r2SCAN+SOC run on Y2ZrP3 [I4/mmm] finished: density of states within about 0.2 eV of the Fermi level = 0.253 states/eV per atom
HSE12s run on CaRhP [P-6m2] (remark: doubtful) finished: density of states within about 0.2 eV of the Fermi level = 0.658 states/eV per atom